Simulation summary

Crystal & Symmetry & Case & Functional & Remark & Result \\
\hline
Mo & #229 & rhenium on the molybdenum sublattice at the γ$_{us}$ configuration for (110) slip by 1/2[1$\bar{1}$1] & r2SCAN & not checked against measurements & E$_{seg}$ at the site nearest the fault plane, negative for binding -0.105 eV; Δγ per 1% of sites (dilute random solution estimate) -8.2 mJ/m² \\
Re & P63/mmc & interstitial B at the I2 stacking fault on (0001) & PBEsol on r2SCAN geometries & not checked against measurements & segregation energy at the lowest-energy site in the fault (negative = bound) 0.029 eV \\
Rh & #225 & Au_Rh at the (111) intrinsic stacking fault & r2SCAN & not checked against measurements & E$_{seg}$ at the site nearest the fault plane, negative for binding -0.041 eV \\
InAs & #216 & S_As at the (111) intrinsic stacking fault, charge state +1 & PBEsol on rescaled r2SCAN geometries (VASP) & not checked against measurements; uncertain by about 0.005 eV from the potential step across the fault & dopant segregation energy at the site closest to the fault plane, taken from the side of the polar fault with the lower dopant energy, negative values meaning segregation is favored -0.003 eV; dopant segregation energy at the most favorable site near the fault, taken from the side of the polar fault with the lower dopant energy, negative values meaning segregation is favored -0.009 eV \\
Ta & Im-3m & Nb on Ta's site at the top of the slip by 1/2[1-11] on (110) & r2SCAN & not checked against measurements & E$_{seg}$ at the site nearest the fault plane, negative for binding -0.015 eV; Δγ per 1% of sites (dilute random solution estimate) -0.6 mJ/m² \\
Ru & P63/mmc & Cr on Ru's site at the top of the slip by 1/3[1-100] on (0001) & RPBE on r2SCAN geometries & not checked against measurements; this method finds another magnetic state & E$_{seg}$ at the site nearest the fault plane, negative for binding 0.001 eV \\
Ti(0001) with one top-layer Ti atom replaced by Mo & - & - & r2SCAN+rVV10 on rescaled rev-vdW-DF2 geometries & the same calculation in rev-vdW-DF2 missed its lab check on pure metals; magnetic, but relaxed without spin; reference state: run without spin, though it may be magnetic & ΔE$_{seg}$ (this site minus the equivalent site at 4.5 Å depth) -0.36 eV \\
Cu & #225 & Ni solute atom at an Cu lattice site, coherent TB on (111), & RPBE on r2SCAN geometries & not checked against measurements & E$_{seg}$ at the site nearest the fault plane, negative for binding 0.019 eV; minimum segregation energy among sites near the fault, negative if attractive -0.003 eV \\